DFT results

DFT (PBE) run on MnTe (space group Fm-3m) finished: elastic constant C12 = 14.16 GPa, elastic constant C44 = 22.20 GPa, largest spin moment on one atom = 4.088 μB, Poisson's ratio (Hill average) = 0.221, longitudinal speed of sound in a polycrystal = 3.523 km/s, transverse speed of sound in a polycrystal = 2.108 km/s [measured: MnTe (NiAs type, P63/mmc): ordered moment 5 μB (for Mn); MnTe (hexagonal, P63/mmc): longitudinal speed of sound 3.32 km/s (306 K, in 40 kOe magnetic field), transverse speed of sound 1.73 km/s (321 K, in 40 kOe magnetic field)]
DFT (PBEsol) run on GeSi2N4 (space group Cc, no. 9), -2.25% biaxial strain parallel to (001) (remark: doubtful) finished: hole mass (harmonic mean over directions) = 1.264 m_e
DFT (PBE) run on ordered Ta0.5Nb0.5O2 (space group P2_1/c, no. 14), -1% biaxial strain parallel to (010) finished: volume = 12 Å³ per atom
non-SCC DFTB (tight binding) run on silicon carbide (space group Amm2, no. 38), +3% biaxial strain parallel to (001) finished: energy relative to the unstrained cell = 23.34 meV/atom, mean in-plane stress, positive in tension = 10.30 GPa